Calculated properties

a single Cr adatom on Ag(100) | r²SCAN+rVV10 (remark: this method missed its lab check on barriers) | adatom migration barrier for hopping in the most favourable direction 0.450 eV | activation barrier for atomic exchange between the adatom and the surface layer 0.672 eV
ZrSi2 (zirconium disilicide) in Cmcm, vacancy-mediated migration of Mg, substitutional on the Si site, bound to V_Si, lattice parameters c < a < b | r²SCAN (remark: not checked against measurements) | binding energy of the solute–vacancy pair (positive values mean binding) -0.15 eV
InAlP2 (P-4m2) doped with magnesium to 3.4×10²⁰ cm⁻³ (3.12% of the aluminum sites), chemically ordered alloy, periodic neutral impurities, r2SCAN lattice of the undoped host, spin-orbit coupling neglected | LAK on r²SCAN geometries (remark: the same calculation in HSE06 missed its lab check) | hole optical effective mass along c from the rigid bands of the pristine host at equal carrier density 0.749 mₑ | optical effective mass perpendicular to the c axis of the undoped host in the rigid-band approximation at the same hole concentration 0.591 mₑ
RuSi (ruthenium monosilicide) in Pm-3m, Ru-site K, chemical-potential range limited by precipitation of the pure elements or by vacancies forming spontaneously, without other compounds as competing phases | r²SCAN (remark: not checked against measurements; may not be converged with the cell's size) | dissolution energy of K from bulk K (Ru-rich) 7.19 eV | dissolution energy of K from bulk K (Si-rich) 6.92 eV
NH2NH on the (0001) face of ruthenium precovered by N,N′-dimethylacetamidinate at 3.1 per nm², 1.59 nm² cell, Me-amd: N,N'-dimethylacetamidinate | optB88-vdW//rev-vdW-DF2 (remark: the same calculation in rev-vdW-DF2 missed its lab check on clean surfaces) | formation energy with NH3(g) and H2(g) as reference states 0.93 eV
α-Al2O3 in R-3c, interstitial Ag, charge +2, spin 1/2, about Ci symmetry, nucleus: O with 4 Al at 1.89 to 2.13 Å and 1 Ag at 2.18 Å, 2.18 Å from the atom with the most spin, mean of 2 alike | DD-PBE0 on HSE06 geometries | ¹⁷O Fermi contact term 7.60 MHz | anisotropic ¹⁷O hyperfine coupling constant b (A∥ = a + 2b) 0.45 MHz | ¹⁷O quadrupole coupling constant 2.06 MHz | local spin population from Voronoi analysis -0.009 electrons
a-InGaZnO (In:Ga:Zn = 3:2:1), O atom (bonded to 2 In and 1 Ga; 3.97 Å from the defect) at interstitial H (charge -1; as H on metal; nearest metals In at 1.9 Å, In at 1.9 Å, Zn at 2.3 Å, In at 2.7 Å and Ga at 3.3 Å) | LAK on r²SCAN geometries (remark: such values missed their lab check; a learned potential made the glass; usually not the lowest form at this charge) | ¹⁷O C_Q 5.55 MHz
otherwise H-terminated Si(110), band of the bend of SiH bonded to three Si (4 modes per cell) beside the reacting site before the step PH3(g) → PH2* + H* (at two bonded surface atoms (bare Ge and bare Ge)), slab model with a cell area of 1.3 nm² | GGA-PBEsol | intensity-weighted band center in the harmonic approximation 590 cm⁻¹
interstitial C near the interface of nitrided SiO2 on 4H-SiC(11-20), 0.1 Å into the amorphous SiO2 from interface 2, bonded to 1 H + 1 N + 1 Si at charge +2, bonded to 1 O + 2 Si at charge -2, Fermi level at the VBM of 4H-SiC, against graphite | r²SCAN (remark: one site in one model; includes a wider rearrangement of the stack; its rebonding leaves an atom further out short of a bond; not converged with the cell's size; not checked against measurements) | formation energy of the -2 charge state 9.53 eV
hydroxylated m-HfO2(-111) slab with 2.3 singly coordinated and 2.3 bridge-bonded OH groups per nm² of surface, C atom (in C5H7O2; bonded to O and 2 C; one of 2 alike) of reacted acetylacetone (enol) (split into C5H7O2 (on Hf) and H (on O)), 0.76 nm⁻² coverage | r²SCAN ΔSCF on r²SCAN+rVV10 geometries (remark: not checked against measurements; other products may be lower) | initial-state part of the C 1s shift (relative to C bonded to O and 2 C in gaseous Hacac, C-O 1.25 Å, C-C 1.43 to 1.50 Å) 0.80 eV
a-In-Zn-O (cation ratio In:Zn = 1:5), Zn atom (neighbours O at 1.87, 1.93 and 2.15 Å; H at 1.76 Å; nearest metal Zn at 2.58 Å; 1.76 Å from the defect) at an O vacancy holding one H (charge -1; as H on metal; the missing O was bonded to 4 Zn; nearest metals Zn at 1.9 Å, Zn at 1.9 Å, Zn at 2.0 Å, Zn at 2.5 Å and In at 3.0 Å) | HSE06 ΔSCF on r²SCAN geometries (remark: not checked against measurements; a learned potential made the glass; it may ionize in a larger cell; metals trap two of the electrons, and in HSE06 such forms are almost never as stable as charge +1; without the cell's charged background, about 0.2 eV higher per unit of positive charge) | Zn 2p core-level binding energy shift relative to the Zn average in the defect-free film 0.53 eV
h-boron nitride in P63/mmc, complex formed by N-site C and B-site Si, at the measured lattice, charge +1, spin 1/2, about Cs symmetry, nucleus: Si with 3 N at 1.67 to 1.94 Å and 1 C at 1.74 Å, part of the defect, 1.74 Å from the atom with the most spin | HSE (remark: the isotropic part lacks core polarization) | ²⁹Si A-tensor principal component of least magnitude 29.5 MHz | ²⁹Si principal hyperfine coupling constant (intermediate in magnitude) 40.7 MHz | ²⁹Si principal hyperfine coupling constant of largest magnitude 43.9 MHz
HfO2 in the tetragonal P42/nmc phase with 3.12% magnesium and 6.25% niobium substitution on the cation sublattice, cell and ions relaxed to zero stress, single Hf29Nb2MgO64 SQS cell | r²SCAN+rVV10 (remark: this method missed its lab check; the cell is held, and may deform if free; functionals disagree widely) | average low-frequency dielectric constant at constant strain 68.7 | lowest principal static dielectric constant at constant strain 17.5 | intermediate principal value of the clamped static dielectric tensor 87.3 | maximum principal static dielectric constant, strain-clamped 101.5
wurtzite gallium nitride in P63mc, complex formed by Ga-site Mg and Ga-site Mg, global-minimum configuration found for each charge state | DD-r²SCAN (remark: the pair may not be bound; not checked against measurements) | (-1/-2) defect level above the top of the valence band 1.18 eV | pressure dependence of the (-1/-2) level above E_V, d(E_T − E_V)/dP -1 meV/GPa | pressure coefficient of E_C − ε(-1/-2) 38 meV/GPa
α-cristobalite SiO2(101) with 4.9 single silanols per nm², band of the bend of CH bonded to two C and Ru (the 2nd highest in wavenumber of 5 such; one mode per cell) at the reacting site before the step O-Ru(C5H5)* + H2O + H2O → O-Ru(OH)* + CpH + H2O (earlier: RuCp2 binds at O-H and loses Cp as CpH), 1.6 nm² cell | GGA-PBEsol (remark: such values missed their lab check in r2SCAN+rVV10) | harmonic frequency 1212 cm⁻¹
Cl-covered Si0.5Ge0.5(100) surface (2×1, 1 Cl on each dimer atom), etch step (*Si)GeCl3 + H(g) → *Si• + GeHCl3(g) (H• breaking the last Ge-Si back bond, from the Ge side; once the site has reacted with 2 Cl2), at a site with one Ge that starts bonded to Cl at 2.18, Cl at 2.18, Cl at 2.20, Cl at 2.77 and Si at 2.53 Å, whose 2.53 Å bond breaks, 1.22 nm² cell | HSE06-D3(BJ)//r²SCAN+rVV10 (remark: includes the strain of a crowded layer; its k-points omit Γ, so the gap may be too wide; one random arrangement of the alloy) | computed band gap of the thin slab before the reaction step, including surface states 1.97 eV | HOMO level of the slab before the etch step (E_vac = 0) -6.87 eV | position of the slab's lowest empty level prior to reaction, with the vacuum level set to zero -4.90 eV